First-principles data

formula & system & functional & remark & result \\
\hline
N on O's site in amorphous In-Ga-Zn oxide (In:Ga:Zn = 3:1:2) & at an O site originally bonded to In at 2.10 Å, In at 2.18 Å, In at 2.21 Å, In at 2.27 Å & HSE06 (relaxed in HSE06) & a learned potential made the glass; not checked against measurements, and a related check on crystals missed; the RPA puts such levels lower in energy; one site in one model; includes a lasting rearrangement of the glass & E$_c$ − ε(+/-) 0.65 eV \\
amorphous In-Ga-Zn oxide (In:Ga:Zn = 1:1:4) & O atom (bonded to 1 In, 1 Ga and 1 Zn; 3.78 Å from the defect) at interstitial H (charge -1; as a hydroxyl; nearest metals Zn at 2.4 Å, Zn at 2.4 Å, Ga at 3.1 Å, In at 3.4 Å and Ga at 3.4 Å) & r²SCAN & not checked against measurements; a learned potential made the glass; metals trap two of the electrons, and in HSE06 such forms are almost never as stable as charge +1; without the cell's charged background, about 0.2 eV higher per unit of positive charge; with the core hole its sign may differ & O 1s XPS binding energy shift (initial-state approximation) referenced to the mean of all O sites in the defect-free film -0.39 eV; initial-state chemical shift of the O 1s XPS binding energy from the same atom's defect-free value -0.03 eV \\
Si(100)-(2×1) with two H per dimer, one on each dimer atom & Si2Cl6 adsorbed, supercell area of 1.18 nm² & transition-state theory on HSE06-D3(BJ)//r2SCAN+rVV10 & not checked against measurements & log10 of the rate constant for non-dissociative desorption in s⁻¹ at 150 °C 10.2; log10 of the rate constant for non-dissociative desorption in s⁻¹ at 250 °C 11.6; log10 of the rate constant for non-dissociative desorption in s⁻¹ at 350 °C 12.5; log10 of the rate constant for non-dissociative desorption in s⁻¹ at 450 °C 13.1 \\
substitutional Sn on the S site in freestanding 2H-MoS$_2$ monolayer & - & HSE06 & such sites, shapes and spins missed their lab check & net spin magnetic moment (q = 0) 2 μB; shortest Sn–Mo bond length, charge state 0 2.99 angstrom; Q$_B$(Sn) at q = 0 0.58 e; net spin magnetic moment (q = -1) 1 μB; shortest Sn–Mo bond length, charge state -1 2.89 angstrom; Q$_B$(Sn) at q = -1 0.45 e \\